HfTi₃Sn₂ (space group P3̄m1, No. 164), P-3m1 order with 43% unlike pairs
functional: HLE17
density of states within about 0.4 eV of the Fermi energy: 0.947 states/eV per atom

CaAsP (space group Pna2₁, No. 33)
functional: DFT (r2SCAN)
remark: doubtful
m_h* (harmonic average over directions): 2.895 m_0

ScV₂Ga₄ (space group I4/mmm, No. 139)
functional: MACE-MPA-0 (machine-learned potential)
V/N: 16 Å³/atom

Ta₃Pt₂ (space group I4/mmm, No. 139), on the lattice of Ta3Au2
functional: DFT (r2SCAN)
average nearest-neighbor distance: 2.768 angstrom
average Pt-site bond length (14 nearest neighbors): 3.011 angstrom